Computed values

IrNi3GeSi3 (space group Pm, No. 6); PBE; enthalpy of formation -0.5 eV/atom
Cd5Zn3S7Se (space group R3m, No. 160); PBE; enthalpy of formation -0.7 eV/atom
Sn4GeSiO8 (space group P3m1); PW91 (remark: doubtful: it includes the strain energy of another functional's geometry); enthalpy of formation -1.4 eV/atom
WMoGeSi3 (space group Cm, No. 8); r2SCAN (remark: doubtful: it includes the strain energy of another functional's geometry); enthalpy of formation -0.3 eV/atom
VSnS3Se (space group P3m1, No. 156); PBE+D3(BJ); enthalpy of formation -0.6 eV/atom
TiCrN2 (space group P-6m2, No. 187); SevenNet-l3i5 (machine-learned potential); enthalpy of formation -1.0 eV/atom
Y3ScO6 (space group Cmc21, No. 36); TPSS (remark: doubtful: it includes the strain energy of another functional's geometry); enthalpy of formation -3.6 eV/atom
Li2BiH5 (space group I4/m, No. 87); LDA; enthalpy of formation 0.1 eV/atom
FeZnTe2 (space group R3m); LDA (remark: not the ground state); enthalpy of formation 0.1 eV/atom
SbVP2Cl2 (space group P-6m2); PBE+D3(BJ); enthalpy of formation -0.3 eV/atom
Sr3NbZr2O9 (space group P4/mmm, No. 123); PBEsol; enthalpy of formation -3.4 eV/atom
Sc3InAlN5 (space group R3m); PBE (remark: doubtful: it includes the strain energy of another functional's geometry); enthalpy of formation -1.2 eV/atom
ordered GaAs0.25Sb0.75 (space group Cm, No. 8); r2SCAN; enthalpy of formation -0.3 eV/atom
NaMgVO4 (space group Cmcm); rev-vdW-DF2 (remark: doubtful: it includes the strain energy of another functional's geometry); enthalpy of formation -2.6 eV/atom
La2CdGe (space group Amm2, No. 38); PBE; enthalpy of formation -0.5 eV/atom
ordered Al0.5In0.5N (space group Cm, No. 8); PET-OMat-S (machine-learned potential); enthalpy of formation -0.3 eV/atom
CoCuAl2 (space group P4/mmm, No. 123); PBE; enthalpy of formation -0.4 eV/atom
ZrWSi4 (space group F222, No. 22); PBEsol; enthalpy of formation -0.5 eV/atom
MgZr2N3Cl (space group P4/mmm, No. 123); MACE-MPA-0 (machine-learned potential); enthalpy of formation -1.5 eV/atom
lanthanum tantalate (space group P-4m2, No. 115); PBEsol; enthalpy of formation -3.0 eV/atom
PdFe3 (space group R-3m); MACE-MPA-0 (machine-learned potential); enthalpy of formation 0.1 eV/atom
Rb2CdSeSO6 (space group R-3m, No. 166), R-3m order with 0% unlike pairs; PBEsol; enthalpy of formation -1.5 eV/atom
SiTa (space group I-4m2, No. 119); RPBE (remark: doubtful: it includes the strain energy of another functional's geometry); enthalpy of formation 0.2 eV/atom
Nb3Co2Ni2Si5 (space group Pmm2); AM05 (remark: doubtful: it includes the strain energy of another functional's geometry); enthalpy of formation -0.4 eV/atom
FeNiAl12 (space group Amm2); PBE; enthalpy of formation -0.2 eV/atom
Ge3Ti5C5Sn3 (space group P3m1); LDA (remark: doubtful: it includes the strain energy of another functional's geometry); enthalpy of formation 0.3 eV/atom
Ba2CuO2Br (space group R-3m, No. 166); PBEsol; enthalpy of formation -2.1 eV/atom
ordered Ge1.5Si1.5P4 (space group Pm, No. 6); LDA; enthalpy of formation 0.2 eV/atom
Ti3AlSi (space group Pm-3m); MACE-MPA-0 (machine-learned potential); enthalpy of formation 0.1 eV/atom
WRuIrCo (space group Pmmm, No. 47); PW91 (remark: doubtful: it includes the strain energy of another functional's geometry); enthalpy of formation -0.1 eV/atom
MnFePb4 (space group I422); PBE (remark: doubtful: it includes the strain energy of another functional's geometry); enthalpy of formation 0.3 eV/atom
Co3Fe2VO8 (space group R-3m, No. 166); PBE+U; enthalpy of formation -1.7 eV/atom